Computed values

When interstitial H in diamond-cubic Ge (Fd-3m) (charge +1) is calculated with DFT-r2SCAN, the H–Ge distance to the 2 nearest Ge neighbors is 1.66 angstrom and the interatomic distance r(H–Ge) to the 3rd through 8th closest Ge atoms is 3.20 angstrom.